compound  symmetry  method  result
InPt2Y  #38  r²SCAN  ⟨q_Bader⟩(Y) 1.81 e; ⟨q_Bader⟩(Pt) -1.24 e; ⟨q_Bader⟩(In) 0.67 e
ZnMgCa6  #139  r²SCAN  ⟨q_Bader⟩(Ca) 0.67 e; ⟨q_Bader⟩(Mg) -1.96 e; ⟨q_Bader⟩(Zn) -2.05 e
Ba4InP4  P42/nmc  r²SCAN+rVV10  ⟨q_Bader⟩(Ba) 1.34 e; ⟨q_Bader⟩(In) 0.67 e; ⟨q_Bader⟩(P) -1.51 e
C18H12CuS12  #2  r²SCAN+rVV10  ⟨q_Bader⟩(Cu) 0.66 e; ⟨q_Bader⟩(C) -0.19 e; ⟨q_Bader⟩(H) 0.04 e; ⟨q_Bader⟩(S) 0.19 e
Mn2NaAsO6  #146  r²SCAN+U  ⟨q_Bader⟩(Na) 0.87 e; ⟨q_Bader⟩(Mn) 1.79 e; ⟨q_Bader⟩(As) 2.84 e; ⟨q_Bader⟩(O) -1.22 e
Tc2O3Br4  #12  r²SCAN+rVV10  ⟨q_Bader⟩(Tc) 2.00 e; ⟨q_Bader⟩(O) -0.89 e; ⟨q_Bader⟩(Br) -0.33 e
Zr3Co7Cu2  R-3m  r²SCAN  ⟨q_Bader⟩(Zr) 1.53 e; ⟨q_Bader⟩(Co) -0.52 e; ⟨q_Bader⟩(Cu) -0.47 e
C9H3Cl2NO2S  #15  r²SCAN+rVV10  ⟨q_Bader⟩(C) 0.37 e; ⟨q_Bader⟩(H) 0.15 e; ⟨q_Bader⟩(O) -1.17 e; ⟨q_Bader⟩(N) -1.32 e; ⟨q_Bader⟩(S) 0.31 e; ⟨q_Bader⟩(Cl) -0.21 e
Cs2AgBiBr6  Fm-3m  r²SCAN+rVV10  ⟨q_Bader⟩(Cs) 0.88 e; ⟨q_Bader⟩(Ag) 0.56 e; ⟨q_Bader⟩(Bi) 1.48 e; ⟨q_Bader⟩(Br) -0.63 e
Sr3Ge4  #71  r²SCAN  ⟨q_Bader⟩(Sr) 1.32 e; ⟨q_Bader⟩(Ge) -0.99 e
CeNiRhSi2  P4/nmm  r²SCAN  ⟨q_Bader⟩(Ce) 1.54 e; ⟨q_Bader⟩(Ni) -0.85 e; ⟨q_Bader⟩(Rh) -0.96 e; ⟨q_Bader⟩(Si) 0.13 e
YNi4Sn6  I-42m  r²SCAN  ⟨q_Bader⟩(Y) 1.62 e; ⟨q_Bader⟩(Ni) -0.45 e; ⟨q_Bader⟩(Sn) 0.03 e